At the optB88-vdW//rev-vdW-DF2 level, the elementary step cyclo[CCCH(O)CHCH]* → cyclo[CCCCH(O)CH]* + H* on the Ru(101̄5) surface (remark: the same calculation in rev-vdW-DF2 missed its lab check) shows an activation barrier from the adsorbed reactant of 0.85 eV.
According to DLPNO-CCSD(T)/CBS//B3LYP-D4 plus ωB97M-V/SMD solvation, OH⁻-induced splitting of Si(OH)₂F-OSi(OH)₃ (SiO₂ model cluster) at its Si–O bond under aqueous conditions (1 further explicit water, etchant at 1 mol/L, associative path) (remark: this method missed its lab check; with so few waters the separated reactants lie too high, so the etchant seems too reactive) has a Gibbs energy barrier at 25 °C (largest rise from the reactants or any minimum reached first) of 41.8 kJ/mol and a log10 of the Eyring rate per bond in s⁻¹ (25 °C, 1 mol/L of etchant) of 5.5.
According to ωB97X-D3(BJ), the gas-phase reaction MoO2Br2 + SiCl(OSiH3)3 → MoO(OSi(OSiH3)3)Br2Cl (second reactant: a molecular model of a chloride; surface modeled: silica) (remark: the new group bends back onto the metal, which a surface may not allow) has a Hirshfeld charge on the Mo in the product of 0.84 e and a Hirshfeld charge on the Si at the reaction site in the product of 0.59 e.
According to PBEsol, the band of the Si-N stretch of NH2 bonded to Si (mixed with the motion of the slab's own bonds; 2 modes per cell) at the reacting site before the step N-H* + SiMe2(NMe2)2 → N-SiMe(NMe2)2* + CH4 on NH₂/NH-terminated β-Si₃N₄(0001) (6.0 NH₂ nm⁻², 6.0 NH nm⁻²) (1.5 nm² cell) (remark: such values missed their lab check in r2SCAN+rVV10) has a harmonic wavenumber (intensity-weighted mean) of 826 cm-1.